DFT results

[HSE] interstitial O in amorphous In-Ga-Zn oxide (In:Ga:Zn = 1:3:6), at a site where it rests at charge 0 as a peroxide ion, with O bonded to Zn at 1.97 Å, In at 2.19 Å, and O bonded to Ga at 1.86 Å, Zn at 2.13 Å, Zn at 2.23 Å (remark: a learned potential made the glass; not checked against measurements, and a related check on crystals missed; a single hole may be bound too weakly; one site in one model; a lower form of another sort isn't counted): (0/−1) CTL below the CBM = 0.74 eV, (−1/−2) CTL below the CBM = 1.75 eV, (0/−1) CTL above the VBM = 1.89 eV, (−1/−2) CTL above the VBM = 0.88 eV